Simulation summary

The reaction Zn-O + H2 → Zn-H + H-O of one molecule with one Zn-O bond in ZnSnO3 with an amorphous structure (single site picked for low TS energy, d(Zn–O) = 2.07 Å, attacked Zn coordination 4 O, leaving O coordination 3 Zn + 1 Sn, angles to the bond at that O = 97°, 111°, 125°) was studied in PBE0-D3(BJ) on r²SCAN+rVV10 geometries (remark: a learned potential made the glass; reducing the cations instead may be far more favourable), where its calculated gap of the cell at Γ (at the transition state) equals 3.09 eV and its calculated gap of the cell at Γ (in the product) equals 2.90 eV.